Calculations on an S vacancy decorated with 2 H atoms in the interfacial region of amorphous HfO₂ on monolayer MoS₂ (at a depth of 1.5 Å in single-layer MoS₂ from interface 1) with TASK (remark: one site in one model; shallow levels aren't counted; the passivant doesn't stay bonded at the defect; its depth differs with its charge; a broken-symmetry spin state) yield a stable charge with the Fermi level at the VBM of monolayer MoS2 of 2 e and a stable charge with the Fermi level at the CBM of monolayer MoS2 of 0.00 e.

With DFT-r2SCAN, we obtain for a Ga atom (bonded to 5 O; to 4 O without the defect; 3.13 Å from the defect) at an O vacancy (charge +2; the missing O was bonded to 2 Ga and 1 Zn; nearest metals Ga at 2.3 Å, Zn at 2.3 Å, Ga at 2.4 Å, Ga at 3.1 Å and Ga at 3.4 Å) in amorphous gallium zinc oxide with an atomic Ga:Zn ratio of 2:1 (remark: such values missed their lab check; a learned potential made the glass) a quadrupole coupling C_Q of ⁷¹Ga of -15.6 MHz and a field-gradient asymmetry η of 0.30.

With RPBE, we obtain for a 4-atom Mn cluster on bare ZrN(100) (lowest form found, unreacted with the surface) (remark: the same calculation in r2SCAN+rVV10 missed its lab check) a binding energy per atom against isolated adatoms (positive if bound) of 0.62 eV, a binding energy per atom against free atoms (positive if bound) of 2.08 eV and an energy to split into adsorbed clusters of 2 and 2 atoms of 1.14 eV.

Calculations on an epitaxial Mo film lattice-matched in plane to bare cubic TaN(100) with DFT-PBEsol (remark: the same calculation in r2SCAN+rVV10 missed its lab check on wetting; a layer relaxed to another structure in this method; a soft, vacancy-free slab, unlike the real crystal) yield an energy per atom to add monolayer 3 from the unstrained bulk metal of 0.06 eV.

With HSE06 ΔSCF on r²SCAN geometries, we obtain for Y_Al–Mg_Al in α-Al₂O₃ (charge -1, atom: Y with 6 O at 2.04 to 2.31 Å, part of the defect) (remark: such values missed their lab check, which had only other elements) a core-level Y 3d binding-energy shift (relative to Y on Al's site at charge 0) of -0.53 eV.

Calculations on CCCC adsorbed on the Al/Ru-terminated RuAl(110) surface with rev-vdW-DF2 yield a shortest bond from adsorbate C to surface Ru of 1.99 Å, a shortest bond from adsorbate C to surface Al of 2.11 Å and a longest C-C bond length within the adsorbate of 1.40 Å.

With DFT-r2SCAN, we obtain for interstitial Ar in RhSi (Pnma) (most stable site, Ar takes a site of Si and pushes that atom out, Ar next to 4 Rh and 3 Si, host Si displaced off the lattice sites, Ar taken from Ar gas) (remark: not checked against measurements; the small cell strains the interstitial, raising its energy) a solution energy (without zero-point energy) of 9.20 eV and a solution energy (with zero-point energy) of 9.25 eV.

Calculations on the Ga_As defect near the Al₂O₃/In₀.₅Ga₀.₅As(001) interface with cation termination (interface 1, upper (001) surface of In₀.₅Ga₀.₅As, cation-terminated, adjoining Al₂O₃: site 2.6 Å within In₀.₅Ga₀.₅As, bonded to 2 Ga + 2 In) with HISS (remark: one site in one model; shallow levels aren't counted; includes a wider rearrangement of the stack; its depth differs with its charge) yield a stable charge with the Fermi level at the VBM of In0.5Ga0.5As of 2 e and a stable charge with the Fermi level at the CBM of In0.5Ga0.5As of 0.00 e.

Calculations on O bound to the Ta vacancy in TaSi₂ (#180) (O coordinated by 3 Si, vacancy formation energy included, O referenced to O₂ gas and removed Ta to elemental Ta) with RPBE on rescaled r²SCAN geometries (remark: not checked against measurements) yield a solution energy (without zero-point energy) of 1.66 eV and a solution energy (with zero-point energy from r2SCAN) of 1.69 eV.

Calculations on the point defect Mo_Ti in rutile TiO₂ (#136) (M_tot = 0 μ_B at q = +2, M_tot = 1 μ_B at q = +1) with HISS (remark: depends on the cell's size; the host also self-traps holes; such barriers missed their lab check, and real ones can be far lower) yield a classical capture barrier from the configuration-coordinate curves (hole capture at charge +1) of 0.52 eV and a Marcus capture barrier (hole capture at charge +1) of 0.32 eV.

Calculations on Mo on Ga's site in β-Ga2O3 (C2/m) (on the Ga site with 4 O neighbours at a mean 1.84 Å, net spin 0 μB at charge +3 and 1 μB at charge +2, in a metastable form at charge +2) with HISS (remark: this method missed its lab check) yield a transition level above valence band (+3/+2) of 2.11 eV and a transition level below conduction band (+3/+2) of 3.28 eV.

With ωB97X-D3(BJ), we obtain for the gas-phase reaction between Ir(hfac)(CO)₂ and Al(CH₃)₃ that forms Ir(CH₃)(CO)₂ and Al(hfac)(CH₃)₂ (hfac: hexafluoroacetylacetonate) a Ir-O distance (reacting bond in the first reactant) of 2.05 Å, a Ir-O Mayer bond order (reacting bond in the first reactant) of 0.88, a Hirshfeld charge on the Ir in the first reactant of 0.10 e, a Al-C distance (reacting bond in the second reactant) of 1.96 Å, a Al-C Mayer bond order (reacting bond in the second reactant) of 1.05 and a Hirshfeld charge on the Al in the second reactant of 0.59 e.

With DFT-r2SCAN, we obtain for an O atom (bonded to 2 In and 2 Zn; 3.14 Å from the defect) at an O vacancy with one H 2.5 Å away (charge -1; as H on metal; the missing O was bonded to 2 Ga and 1 Zn; the metals nearest to the vacant site are Ga at 1.4 Å, Zn at 1.6 Å, Ga at 2.9 Å, Ga at 3.4 Å and Zn at 3.4 Å) in amorphous InGaZnO_x (In/Ga/Zn molar ratio 2/3/1) (remark: such values missed their lab check; a learned potential made the glass; metals trap two of the electrons, and in HSE06 such forms are almost never as stable as charge +1) a quadrupole coupling C_Q of ¹⁷O of -2.26 MHz and a field-gradient asymmetry η of 0.41.

Calculations on Si₂H₆* → 2 SiH₃* over Br-covered, Si-terminated Mo₃Si(110) at an Br density of 7.4 nm⁻² (1.35 nm² surface supercell) with harmonic transition-state theory on optB88-vdW//rev-vdW-DF2 (remark: the same calculation in rev-vdW-DF2 missed its lab check on clean surfaces' barriers; the layer rearranges into a higher form than its reference, and a lower one may exist; an adsorbed state may be short-lived; the saddle has no imaginary mode on a rigid slab; the saddle is mainly another motion than the bond's breaking) yield a log10 of the backward rate constant in s⁻¹ (300 °C, per site at unit coverages) of -9.5.

With PBEsol on HSE06 geometries, we obtain for Al on In's site next to Mg on In's site in bixbyite In2O3 (Ia-3) (charge 0, spin 1/2, on the In site with 6 O at a mean 2.18 Å and the In site with 6 O at a mean 2.19 Å, about C1 symmetry, nucleus: In with 6 O at 2.10 to 2.28 Å, 4.67 Å from the atom with the most spin) (remark: a lower, rearranged state exists) a quadrupole coupling eQVzz/h of ¹¹⁵In of -168 MHz and a net spin on the atom (in its Voronoi cell) of 0.003 electrons.

Calculations on the ligand transfer F* + SiCl2(CH3)2 → Cl* + SiFCl(CH3)2, which hands Cl to a top Zr atom (originally bonded to 6 F) on β-ZrF4(-111) (1.80 nm² cell) with RPBE//r²SCAN+rVV10 (remark: not checked against measurements) yield an adsorption energy before reaction (negative if bound) of 0.49 eV, a reaction energy (from the separated reactants to the separated products) of -0.06 eV, a reaction energy (from the separated reactants to the adsorbed products, before desorption) of 0.41 eV and a desorption energy of the gaseous product of -0.47 eV.

With harmonic transition-state theory on optB88-vdW//rev-vdW-DF2, we obtain for the reaction AlH3(N(CH3)3)* → AlH2(N(CH3)3)* + H* on Al-terminated Al3Ta(110) precovered with 7.2 CH3 per nm² (1.4 nm² surface supercell) (remark: the same calculation in rev-vdW-DF2 missed its lab check on clean surfaces' barriers; the layer has a lower arrangement that the search missed; any barrier to entering the layer is left out; only an estimate, as no saddle converged; may be too fast, as any rise to the separated fragments isn't counted) a log10 of the reaction probability per collision from the gas (300 °C, if the layer doesn't block it) of 0.0.

Calculations on an O atom (bonded to 4 Zn; 3.09 Å from the defect) at an O vacancy holding one H (charge -1; as H on metal; the missing O was bonded to 1 Ga and 2 Zn; nearest metals Zn at 1.4 Å, Ga at 1.6 Å, Zn at 2.3 Å, Zn at 3.2 Å and Zn at 3.3 Å) in amorphous Ga-Zn oxide (Ga:Zn = 1:2) with DFT-r2SCAN (remark: such values missed their lab check; a learned potential made the glass; metals trap two of the electrons, and in HSE06 such forms are almost never as stable as charge +1) yield a quadrupole coupling C_Q of ¹⁷O of 2.91 MHz and a field-gradient asymmetry η of 0.81.

Calculations on a surface Cu atom (bonded to 9 Cu, and to N of the adsorbate; 0.2 Å above the adsorbate-free surface's top heavy atom) beside intact adsorbed Ge(NMe2)4 on uncovered (111) face of copper (surface coverage 1.14 nm⁻²) with r²SCAN+rVV10 yield a shortest bond length Cu-Cu of 2.53 Å, a longest bond length Cu-Cu of 2.66 Å and a bond length Cu-N (to the adsorbate) of 2.29 Å.

With optB88-vdW//rev-vdW-DF2, we obtain for CH₃CHCHC(ads) → CH₂CHCHC(ads) + H(ads) on hexagonal MoSi₂(101̄1) (Si termination) (remark: not checked against measurements) a reaction energy (each species adsorbed separately) of 0.02 eV.

With PBEsol on HSE06 geometries, we obtain for Os on Mg's site in MgO (Fm-3m) (charge +2, spin 1, about D4h symmetry, nucleus: O with 1 Os at 1.98 Å and 5 Mg at 2.17 to 2.30 Å, 1.98 Å from the atom with the most spin, mean of 2 alike) an isotropic ¹⁷O hyperfine coupling a of -1.72 MHz, an axial ¹⁷O hyperfine coupling b (A∥ = a + 2b) of 6.42 MHz, a quadrupole coupling eQVzz/h of ¹⁷O of -3.10 MHz and a net spin on the atom (in its Voronoi cell) of 0.166 electrons.

Calculations on the reaction Ca* + 2 HCl(g) + 2 pyridine(g) → Ca vacancy holding 2 H + CaCl2(py)2(g) (py = pyridine) at a top Ca atom (originally bonded to 5 O) on clean CaO(100) surface (surface unit cell of 1.37 nm²) with ωB97M-V//r²SCAN+rVV10 (remark: not checked against measurements) yield an overall reaction energy per atom removed of -2.20 eV.

Calculations on planar-constrained hexagonal h-GaN with 16.7% of the cations replaced by Mg and 16.7% by Sn (relaxed lattice parameters and positions (zero stress), one Ga₃₂Mg₈Sn₈N₄₈ SQS, no configurational averaging) with HSE06 on r²SCAN+rVV10 geometries (remark: not checked against measurements) yield an energy relative to the wurtzite phase of 352.7 meV per formula unit.

With HISS, we obtain for the point defect Se_C in diamond (C) (M_tot = 1 μ_B at q = +1, M_tot = 0 μ_B at q = 0) (remark: this method missed its lab check) a transition level above valence band (+1/0) of 4.47 eV and a transition level below conduction band (+1/0) of 1.55 eV.